{"formula": "Hf(CN2)2", "sg": "C2/c", "case": "gap: HSE06, wavelength: 589, thickness: 500", "xc": "r2SCAN+rVV10", "computed E_P at the smallest direct gap [eV]": 1.70}
{"formula": "ZrBrCl", "sg": "R3m", "xc": "r2SCAN+rVV10", "computed E_P at the smallest direct gap [eV]": 1.53}
{"formula": "chalcopyrite cadmium tin phosphide", "xc": "r2SCAN+rVV10", "computed E_P at the smallest direct gap [eV]": 3.89, "computed absorption onset relative to the band gap [eV]": 0.16}
{"formula": "hexagonal LiBa2Mg2N3", "sg": "P63/mmc", "case": "gap: HSE06, wavelength: 589, thickness: 50", "xc": "r2SCAN", "computed E_P at the smallest direct gap [eV]": 0.00}
{"formula": "rhombohedral MgCd2MoO6", "sg": "R3", "xc": "r2SCAN", "computed E_P at the smallest direct gap [eV]": 0.19}
{"formula": "rhombohedral CsRbBr6", "sg": "R-3m", "xc": "r2SCAN", "computed E_P at the smallest direct gap [eV]": 0.00}
{"formula": "hexagonal HgIn2Se2", "sg": "P-6m2", "xc": "r2SCAN+rVV10", "computed E_P at the smallest direct gap [eV]": 3.61}
{"formula": "monoclinic CsBrCl4", "sg": "C2/m", "xc": "r2SCAN+rVV10", "computed E_P at the smallest direct gap [eV]": 0.00}
{"formula": "tetragonal HfZrO2Se2", "sg": "P4mm", "xc": "r2SCAN", "computed E_P at the smallest direct gap [eV]": 0.01}